DFT results

According to LAK on r²SCAN geometries, an O atom (bonded to 4 Zn; 3.21 Å from the defect) at an O vacancy (charge +2; the missing O was bonded to 2 Ga and 1 Zn; nearest metals Ga at 1.6 Å, Zn at 1.9 Å, Zn at 2.5 Å, Ga at 2.8 Å and Zn at 3.1 Å) in a-InGaZnO4 (remark: such values missed their lab check; a learned potential made the glass; includes a lasting rearrangement of the glass) has a ¹⁷O quadrupolar coupling constant C_Q of -1.58 MHz. At the LAK on r²SCAN geometries level, an O atom (bonded to 3 In; 3.24 Å from the defect) at an O vacancy (charge +2; the missing O was bonded to 3 In and 1 Ga; nearest metals In at 2.2 Å, In at 2.3 Å, In at 2.4 Å, Ga at 2.4 Å and In at 3.1 Å) in non-crystalline In–Ga–Zn oxide with [In]:[Ga]:[Zn] = 4:1:1 (remark: such values missed their lab check; a learned potential made the glass) shows a ¹⁷O quadrupolar coupling constant C_Q of 4.94 MHz.